Formula	Case	Theory	Bond-forming H···Br distance [Å]	H–Br Mayer bond order (forming bond)
gas-phase protonolysis TS for Ti(OH)Br₃ + H₂O → Ti(OH)₂Br₂ + HBr	S = 0 pathway	ωB97X-D3(BJ)	1.61	0.62
gas-phase protonolysis TS for W(OH)₂Br₃ + H₂O → W(OH)₃Br₂ + HBr	reaction path with spin multiplicity 2	ωB97X-D3(BJ)	1.56	0.72